DFT results

crystal & symmetry & system & method & remark & shortest Si-C bond (at the Si core) [Å] & longest Si-C bond (at the Si core) [Å] \\
\hline
SiC & P63mc & basal 30° Shockley partial, 4H polytype, Burgers vector 1/3⟨1-100⟩, line along ⟨11-20⟩, glide plane (0001), core structure: shuffle set, without the glide set's core column, dipole array with cores 17 Å apart & r2SCAN & not checked against measurements; the cell has little or no gap, so it may not be converged & 1.84 & 1.95 \\